- W(110) with no preadsorbed species, band of the bend of CH bonded to two C and three W (mixed with the bend of CH bonded to two C and W; the highest in wavenumber of 3 such; one mode per cell) at the reacting site after the step RuCp2 → Ru(C5H5)* + C5H5*, lateral cell size 1.1 nm²: rev-vdW-DF2 (remark: such values missed their lab check in r2SCAN+rVV10; the product may have lower forms) harmonic wavenumber 1165 cm-1
- hydroxylated α-Al2O3(0001) surface with 15.3 bridging OH groups per nm², band of the antisymmetric C-H stretch of CH2 bonded to two C (one mode per cell) at the reacting site after the step Ru(chd)(CO)3 → Ru(chd)(CO)2* + CO (chd = 1,3-cyclohexadiene), lateral cell size 1.4 nm²: DFT-PBEsol (remark: such values missed their lab check in r2SCAN+rVV10; the product may have lower forms) harmonic wavenumber 2998 cm-1
- zincblende AlAs (space group F-43m), vacant aluminum site next to the hydrogen interstitial, charge -2, C3v symmetry, local vibrational mode: the highest of 2, mainly a stretch of As-H: DFT-r2SCAN harmonic wavenumber 2171 cm-1, harmonic wavenumber (64-site cell, one k-point) 2178 cm-1, harmonic wavenumber (D in place of the defect's H) 1545 cm-1
- wurtzite ZnO (space group P63mc), Cu on Zn's site next to N on O's site, charge -1, C3v symmetry, local vibrational mode: the highest of 2, 2-fold degenerate: PBEsol at r2SCAN's lattice (remark: its lab check passed, but had no case like this; may lie within the host's longitudinal optical band) harmonic wavenumber 598 cm-1
- zinc-blende GaAs (space group F-43m), Be on Ga's site next to S on As's site, charge 0, C3v symmetry, local vibrational mode: the 2nd highest of 2: HSE06 at r2SCAN's lattice harmonic wavenumber (64-site cell, one k-point) 362 cm-1
- ferroelectric orthorhombic HfO2, silicon replacing hafnium next to a vacant oxygen site, charge +2, at a 3-fold site of O, C1 symmetry, local vibrational mode: the 2nd highest of 2, mainly a stretch of O-Si: HSE06 at r2SCAN's lattice (remark: its lab check passed, but had no case like this; the structure may be metastable in r2SCAN; may lie within the host's longitudinal optical band) harmonic wavenumber 856 cm-1
- amorphous InGaZnO4 slab bearing 6.9 OH per square nanometer of surface, band of the symmetric C-H stretch of CH3 bonded to Ga (one mode per cell) at the reacting site after the step O-GaMe2* + H2O → O-GaMe(OH)* + CH4 (earlier: GaMe3 binds at O-H and loses Me as CH4), lateral cell size 1.2 nm²: DFT-PBEsol (remark: such values missed their lab check in r2SCAN+rVV10; one small patch, and a learned potential made the glass; the product may have lower forms) harmonic wavenumber 2971 cm-1
- Mo(110) with no preadsorbed species, gain peak (mostly the bend of CH bonded to two C, Mo and Pt) in the infrared difference spectrum (after less before, reacting groups only, field normal to the surface, 20 cm-1 line width) of the step Pt(MeCp)Me3 → Pt(MeCp)Me2* + Me*, lateral cell size 1.1 nm²: r2SCAN+rVV10 (remark: such values missed their lab check in r2SCAN+rVV10; other bonds also changed, which the equation doesn't show; the product may have lower forms) harmonic wavenumber 1036 cm-1
- Ru(0001) covered by a quarter monolayer of hcp-hollow O in a (2×2) structure, band of the C-C stretch of CH bonded to two C and two Ru (mixed with the bend of CH bonded to two C and two Ru; C-C stretch of CH bonded to two C and Ru; one mode per cell) at the reacting site after the step RuCp2 → C10H9Ru* + H* (RuCp2 dissociates at a C-H bond of a ring), lateral cell size 1.0 nm²: DFT-PBEsol (remark: such values missed their lab check in r2SCAN+rVV10; the product may have lower forms) harmonic wavenumber 941 cm-1
- (2×1) Si(001) with H termination everywhere else, gain peak (mostly the symmetric Ge-H stretch of GeH2 bonded to two Ge) in the infrared difference spectrum (after less before, reacting groups only, field normal to the surface, 20 cm-1 line width) of the step Ge2H6(g) → Ge2H5* + H* (at the two atoms of one dimer (bare Ge and bare Ge)), lateral cell size 2.4 nm²: r2SCAN+rVV10 (remark: the product may have lower forms) harmonic wavenumber 2106 cm-1
- Ge(100)-(2×1), with one OH and one H on each dimer, and every OH on the same side of the row, band of the O-H stretch of weakly hydrogen-bonded OH bonded to Ge (one mode per cell) at the reacting site after the step O-H* + HfCl4 → O-HfCl3* + HCl, 1.3 nm² cell: DFT-PBEsol (remark: the product may have lower forms) harmonic wavenumber 3445 cm-1
- Cu(111) with no preadsorbed species, band of the bend of CH bonded to two C and Cu (mixed with the C-C stretch of CH bonded to two C and Cu; the 4th highest in wavenumber of 8 such; 2 modes per cell) at the reacting site after the step RuCp2 → Ru(C5H5)* + C5H5*, lateral cell size 0.9 nm²: rev-vdW-DF2 (remark: such values missed their lab check in r2SCAN+rVV10; the product may have lower forms) harmonic wavenumber (intensity-weighted mean) 967 cm-1
- (0001)-oriented β-Si3N4 with 6.0 NH2 and 6.0 NH surface species per nm², band of the antisymmetric C-H stretch of CH3 bonded to N (the lower in wavenumber of 2 such; 2 modes per cell) at the reacting site after the step N-Hf(NH2)(NMe2)2* + NH3 → N-Hf(NH2)2(NMe2)* + HNMe2 (earlier: Hf(NMe2)4 binds at N-H and loses NMe2 as HNMe2, then NH3 replaces the grafted group's NMe2 with NH2, releasing HNMe2), lateral cell size 1.5 nm²: rev-vdW-DF2 (remark: such values missed their lab check in r2SCAN+rVV10; the product may have lower forms) harmonic wavenumber (intensity-weighted mean) 2855 cm-1
- α-cristobalite SiO2(101) with a single-silanol density of 4.9 nm⁻², band of the antisymmetric C-H stretch of CH3 bonded to N (the lower in wavenumber of 2 such; 6 modes per cell) at the reacting site after the step O-Mo(NMe2)3* → O-MoH(NMe2)2* + MeN=CH2 (earlier: Mo(NMe2)4 binds at O-H and loses NMe2 as HNMe2), lateral cell size 1.6 nm²: r2SCAN+rVV10 (remark: such values missed their lab check in r2SCAN+rVV10; the product may have lower forms) harmonic wavenumber (intensity-weighted mean) 3055 cm-1, anharmonic wavenumber (Morse estimate) 2923 cm-1, harmonic wavenumber with D in place of H 2263 cm-1
- 2H-WSe2, chlorine replacing selenium next to the hydrogen interstitial, 2H polytype, at the measured lattice, charge -1, Cs symmetry, local vibrational mode: the 3rd highest of 3: DFT-r2SCAN harmonic wavenumber 821 cm-1, harmonic wavenumber (D in place of the defect's H) 585 cm-1
- Ir(111)-(2×2)-O (fcc hollow, 1/4 ML), gain peak (mostly the C-H stretch of CH2 bonded to two C; the higher in wavenumber of 2 such) in the infrared difference spectrum (after less before, reacting groups only, field normal to the surface, 20 cm-1 line width) of the step Ru(EtCp)2 → C14H17Ru* + H* (Ru(EtCp)2 dissociates at a C-H bond of an ethyl's CH3), lateral cell size 1.0 nm²: r2SCAN+rVV10 (remark: such values missed their lab check in r2SCAN+rVV10; the product may have lower forms) harmonic wavenumber 2825 cm-1
- hydroxylated (-111) face of monoclinic-phase ZrO2 with bridge-bonded OH at an areal density of 4.5 nm⁻², band of the Hf-O stretch of O bonded to Hf and Zr (one mode per cell) at the reacting site after the step O-HfCl3* + H2O → O-HfCl2(OH)* + HCl (earlier: HfCl4 binds at O-H and loses Cl as HCl), lateral cell size 1.3 nm²: rev-vdW-DF2 (remark: such values missed their lab check in r2SCAN+rVV10; the product may have lower forms) harmonic wavenumber 692 cm-1
- zinc-blende GaP (space group F-43m), Si on Ga's site next to Si on Ga's site, charge +1, C2v symmetry, local vibrational mode: the 2nd highest of 6, shared by the defect's Si and Si: PBEsol at r2SCAN's lattice harmonic wavenumber (64-site cell, one k-point) 434 cm-1
- bare Al(111), band of the bend of CH bonded to two C (mixed with the C-C stretch of CH bonded to two C; bend of CH bonded to two C and Ru; the highest in wavenumber of 6 such; one mode per cell) at the reacting site after the step RuCp2 → Ru(C5H5)* + C5H5*, 1.1 nm² cell: r2SCAN+rVV10 (remark: such values missed their lab check in r2SCAN+rVV10; the product may have lower forms) harmonic wavenumber 1435 cm-1, harmonic wavenumber with D in place of H 1305 cm-1
- zincblende InP (space group F-43m), magnesium replacing indium next to oxygen replacing phosphorus, charge 0, C3v symmetry, local vibrational mode: the 2nd highest of 4, 2-fold degenerate, in a phonon gap: DFT-r2SCAN (remark: its lab check passed, but had no case like this) harmonic wavenumber 257 cm-1, harmonic wavenumber (64-site cell, one k-point) 268 cm-1, harmonic wavenumber (¹⁸O in place of ¹⁶O at the defect's O) 249 cm-1, harmonic wavenumber (²⁶Mg in place of ²⁴Mg at the defect's Mg) 257 cm-1
- 4H-SiC, boron replacing silicon next to scandium replacing silicon, 4H polytype, charge -1, Cs symmetry, local vibrational mode: the 4th highest of 4, mostly of atoms other than the defect's B, in a phonon gap: DFT-r2SCAN (remark: its lab check passed, but had no case like this) harmonic wavenumber 679 cm-1, harmonic wavenumber (¹⁰B in place of ¹¹B at the defect's B) 682 cm-1
- bare Co(0001), band of the Mo-Cl stretch of Cl bonded to Mo (one mode per cell) at the reacting site after the step MoO2Cl2 → MoOCl2* + O*, 0.8 nm² cell: DFT-PBEsol (remark: such values missed their lab check in r2SCAN+rVV10; the product may have lower forms) harmonic wavenumber 396 cm-1
- α-GaN, arsenic replacing nitrogen next to boron replacing gallium, charge +2, C1 symmetry, local vibrational mode: the 2nd highest of 8: HSE06 at r2SCAN's lattice harmonic wavenumber 938 cm-1
- Si0.5Ge0.5(100), with OH on each dimer's Si and H on its Ge, on alternate sides of the row, band of the Si-O stretch of OH bonded to Si (mixed with the bend of OH bonded to Si; motion of the slab's own bonds; the lower in wavenumber of 2 such; 2 modes per cell) at the reacting site before the step O-H* + Hf(NMe2)4 → O-Hf(NMe2)3* + HNMe2, lateral cell size 1.2 nm²: rev-vdW-DF2 (remark: one random arrangement of the alloy) harmonic wavenumber (intensity-weighted mean) 771 cm-1